calcium cobalt fluoride (CaCoF4) in I41/a was studied in HSEsol, where its net magnetic moment equals 0.50 μB/atom.

A (100) slab of Pt4Ni5 intermetallic (parent-cubic {110} orientation, thickness of about 8 Å, with replacement of the outermost nickel by iron) was studied in r²SCAN, where its net magnetic moment equals 1.17 μB/atom.

Ni5Co5Cu intermetallic in Cm was studied in HSE06, where its net magnetic moment equals 1.22 μB/atom.

hafnium tantalum chromium nitride (HfTaCrN3) in C2/m was studied in HSE06, where its net magnetic moment equals 0.49 μB/atom.

The (110) surface of VGaO3 in Cmcm (9.0 Å film) was studied in GGA-PBEsol (remark: not the ground state), where its net magnetic moment equals 0.27 μB/atom.

Within HSE06, the (11-20) facet of potassium rhodium fluoride (KRhF6) in R-3m (3.8-Å-thick slab) is found to have a net magnetic moment of 0.25 μB/atom.

Within LDA, Mn5Fe in Cmmm is found to have a net magnetic moment of 0.00 μB/atom.

Fe2Mn in P-3m1 was studied in MS0, where its net magnetic moment equals 1.65 μB/atom.